I substituting for Se in Sb3Se2 [R-3m] (1 in 14) was studied in r²SCAN+D3(BJ), where its unit-cell edge length a equals 4.090 Å, its cell parameter along the c axis equals 29.55 Å, its mean dopant-site bond length (CN = 3) equals 3.206 Å and its atomic volume change ΔΩ/Ω0 equals 3.098 %. Fe4Co8In3Ga [Pm-3m] was studied in OFR2 (remark: doubtful: it includes the strain energy of another functional's geometry), where its mixing energy relative to FeCo₂Ga and FeCo₂In in the Fm3̄m structure equals 5.525 meV per atom. Within rev-vdW-DF2, the (001) surface of Ba₂Ag₂S₂Se [#12] (17.8 Å thick) (remark: doubtful: it includes the strain energy of another functional's geometry) is found to have an E_surf of 0.42 J/m^2. A neutral native Si interstitial in Mg₃Y₃PtSi₂ [#189] (simulation box of 27 atoms) was studied in HSE06 hybrid DFT, where its N(E) within ~0.4 eV of EF equals 0.285 states/eV per atom. Within r²SCAN+SOC, the (100) surface of LaRh₂P₂ [#129] (6.2 Å thick) is found to have a N(E) within ~0.2 eV of EF of 0.488 states/eV per atom. Within HSE06 hybrid DFT, a neutral vacant O site (6-fold site) in Na₂ScCrO₄ [#10] (simulation box of 32 atoms) is found to have a theoretical largest eigenvalue gap in the neighborhood of the Fermi level of 2.198 eV, a theoretical highest occupied to lowest unoccupied eigenvalue gap of 2.198 eV, a total spin moment per cell of 12 μB and a largest local spin magnetic moment μ_spin of 3.037 μB. Within BEEF-vdW, a 2D sheet of HfSe₅ [#63] (2-layer) is found to have a work function Φ of 5.31 eV. S substituting for Br in PdSe6Br2 [P-1] (1 in 6) was studied in r²SCAN+D3(BJ)-ATM, where its total spin moment per cell equals 1 μB and its largest local spin magnetic moment μ_spin equals 0.283 μB.